When RhRu [C2/m, #12] (+0.8% isotropic strain within the (100) plane) is calculated with PET-MAD-S 1.6 (machine-learned potential), the elastic strain energy is 3.077 meV atom⁻¹ and the ⟨σ∥⟩ (tension positive) is 4.526 GPa.
When ordered KTa0.5Nb0.5O3 [P4/mmm, #123] ([001], [100] shear strain component = +5.4%) is calculated with PBEsol0 (remark: doubtful: it includes the strain energy of another functional's geometry), the elastic strain energy is 11.91 meV atom⁻¹.
We ran PBEsol on CuInO8W2 [C2/c, #15] (under biaxial strain of +1% in the (001) plane, other dimensions fixed) and found that its elastic strain energy is 1.539 meV atom⁻¹ and its ⟨σ∥⟩ (tension positive) is 2.598 GPa.
We ran CHGNet 0.3.0+D3(BJ) (machine-learned potential) on S2W [P63/mmc, #194] (under biaxial strain of +2% in the (0001) plane, other dimensions fixed) and found that its elastic strain energy is 10.41 meV atom⁻¹ and its ⟨σ∥⟩ (tension positive) is 4.329 GPa.
When ordered Mg0.4Zn0.6S0.8Se0.2 [R3m, #160] (under uniaxial strain of +1.5% in the [11-20] direction) is calculated with PET-OMat-S (machine-learned potential), the elastic strain energy is 1.044 meV atom⁻¹ and the uniaxial stress (tension positive) is 1.002 GPa.
We ran PET-OMat-S (machine-learned potential) on Fe2Co3Ni3 [P4mm] (-2.25% uniaxial strain along [110], other dimensions held) and found that its elastic strain energy is 6.021 meV atom⁻¹ and its uniaxial stress (tension positive) is -7.905 GPa.
When Bi3Sb5 [R3m] (+1.5% biaxial strain in the (0001) plane, other dimensions held) is calculated with MACE-MPA-0+D3(BJ) (machine-learned potential), the elastic strain energy is 3.837 meV atom⁻¹ and the ⟨σ∥⟩ (tension positive) is 1.267 GPa.
We ran MACE-MPA-0 (machine-learned potential) on TeTl [I4/mcm, #140] (under biaxial strain of +2% in the (100) plane, other dimensions fixed) and found that its elastic strain energy is 4.767 meV atom⁻¹ and its ⟨σ∥⟩ (tension positive) is 1.046 GPa.
When Fe2Mn [C2/m, #12] (-1.6% isotropic strain within the (010) plane) is calculated with PBEsol (remark: doubtful), the elastic strain energy is 5.866 meV atom⁻¹.
When wolframite-type MgWO4 [P2/c] (+1.6% biaxial strain in the (100) plane) is calculated with r2SCAN, the elastic strain energy is 4.309 meV atom⁻¹ and the ⟨σ∥⟩ (tension positive) is 4.198 GPa.
We ran PET-OMat-S+D3(BJ) (machine-learned potential) on Br4Cl2LaSc [Pm, #6] (under uniaxial strain of +1.5% in the [001] direction) and found that its elastic strain energy is 0.255 meV atom⁻¹ and its uniaxial stress (tension positive) is 0.185 GPa.
We ran PET-OMAD-S (machine-learned potential) on Cd2MgSSe2 [Imm2, #44] (under biaxial strain of -3.6% in the (001) plane, other dimensions fixed) and found that its elastic strain energy is 25.29 meV atom⁻¹ and its ⟨σ∥⟩ (tension positive) is -4.659 GPa.
When rock-salt LiCl [Fm-3m] (+1.6% uniaxial strain along [001], other dimensions held) is calculated with PBE, the elastic strain energy is 0.668 meV atom⁻¹ and the uniaxial stress (tension positive) is 0.759 GPa.
We ran LDA on Se [P3121] (+4.5% shear strain between [11-20] and [1-100]) and found that its elastic strain energy is 2.779 meV atom⁻¹ and its shearing stress is 0.862 GPa.
We ran SevenNet-l3i5 (machine-learned potential) on RuCo2Ni2Si10 [R-3m] (+2% biaxial strain in the (0001) plane) and found that its elastic strain energy is 5.014 meV atom⁻¹ and its ⟨σ∥⟩ (tension positive) is 2.966 GPa.
We ran EAM (force field) on TiAl2 [Cmmm] (+1.5% biaxial strain in the (001) plane, other dimensions held) and found that its elastic strain energy is 2.582 meV atom⁻¹ and its ⟨σ∥⟩ (tension positive) is 1.548 GPa.
We ran PBE+D3(BJ) on CdI2-type HfS2 (+2% isotropic strain within the (0001) plane) and found that its elastic strain energy is 8.526 meV atom⁻¹ and its ⟨σ∥⟩ (tension positive) is 3.168 GPa.
We ran MACE-MPA-0 (machine-learned potential) on O8Ti3V [Cmmm, #65] (-1.2% isotropic strain within the (001) plane) and found that its elastic strain energy is 2.678 meV atom⁻¹ and its ⟨σ∥⟩ (tension positive) is -3.432 GPa.
When CaCdCo4O8 [F-43m] (-1% biaxial strain in the (001) plane) is calculated with PBE, the elastic strain energy is 0.857 meV atom⁻¹ and the ⟨σ∥⟩ (tension positive) is -1.020 GPa.
When CoMnNb2Sb2 [R3m, #160] (under uniaxial strain of +1.5% in the [11-20] direction) is calculated with PBE, the elastic strain energy is 2.231 meV atom⁻¹ and the uniaxial stress (tension positive) is 2.748 GPa.
When Ir2NiCuAl4 [Cmmm] (-1.2% uniaxial strain along [010]) is calculated with PET-OMat-S (machine-learned potential), the elastic strain energy is 0.520 meV atom⁻¹ and the uniaxial stress (tension positive) is -1.047 GPa.
When CsCl-type HgLa [Pm-3m, #221] (+3% isotropic strain within the (001) plane) is calculated with PBEsol (remark: doubtful), the elastic strain energy is 4.892 meV atom⁻¹.
We ran SevenNet-l3i5 (machine-learned potential) on La3Si2 [P4/mbm, #127] (-0.8% isotropic strain within the (001) plane) and found that its elastic strain energy is 1.042 meV atom⁻¹ and its ⟨σ∥⟩ (tension positive) is -0.748 GPa.
We ran MACE-MPA-0 (machine-learned potential) on ordered Ta0.5Nb0.5P [Pmm2, #25] (under uniaxial strain of -1% in the [010] direction) and found that its elastic strain energy is 1.469 meV atom⁻¹ and its uniaxial stress (tension positive) is -3.054 GPa.
We ran rigid-ion Morse (force field) on O6SnTi2 [C2, #5] (+1.5% isotropic strain within the (001) plane) (remark: doubtful: this method may have relaxed the cell to another structure than the given one) and found that its elastic strain energy is 1.806 meV atom⁻¹ and its ⟨σ∥⟩ (tension positive) is 0.939 GPa.
When ordered Si0.5Ge0.5O2 [Cmmm, #65] (-2.25% isotropic strain within the (001) plane) is calculated with rigid-ion Morse (force field), the elastic strain energy is 14.55 meV atom⁻¹ and the ⟨σ∥⟩ (tension positive) is -12.23 GPa.
We ran PBE on ordered Ge0.25Si0.75O2 [P2/m, #10] (under uniaxial strain of -2.4% in the [100] direction) and found that its elastic strain energy is 4.320 meV atom⁻¹ and its uniaxial stress (tension positive) is -6.568 GPa.
We ran PBE on a sheet of ordered W0.5Mo0.5O3 (in-plane εxx = εyy = -0.75%) and found that its elastic strain energy is 1.682 meV atom⁻¹ and its average in-plane stress σ2D (+ tensile, − compressive) is -1.588 N/m.
We ran r2SCAN+rVV10 on S4SnTi [P-3m1, #164] (+1.6% isotropic strain within the (0001) plane) and found that its elastic strain energy is 5.467 meV atom⁻¹ and its ⟨σ∥⟩ (tension positive) is 2.602 GPa.
We ran CHGNet 0.3.0 (machine-learned potential) on zinc-blende InAs [F-43m] (+2.4% biaxial strain in the (111) plane) and found that its elastic strain energy is 3.590 meV atom⁻¹ and its ⟨σ∥⟩ (tension positive) is 0.709 GPa.
We ran revPBE on ordered Na0.5Li0.5CrF4 [Immm, #71] (+2.4% isotropic strain within the (100) plane) (remark: doubtful: it includes the strain energy of another functional's geometry) and found that its elastic strain energy is -4.338 meV atom⁻¹.
We ran PBE on SiO2 [P6222] (+0.5% uniaxial strain along [0001]) and found that its elastic strain energy is 0.110 meV atom⁻¹ and its uniaxial stress (tension positive) is 0.503 GPa.